Simulation summary

C8H20Cl2CoN4O4 (P-1)
functional: r2SCAN+rVV10
average spin moment per Co atom including induced moments: 3 μ_B

MnSnSbO₆ (No. 15)
functional: r2SCAN+U
average spin moment per Mn atom including induced moments: 4 μ_B

CaAg(SeO₃)₂ (No. 15)
functional: r²SCAN
average spin moment per Ag atom including induced moments: 1 μ_B

RbFe(SO₄)₂ (No. 147)
functional: r2SCAN+U
average spin moment per Fe atom including induced moments: 5 μ_B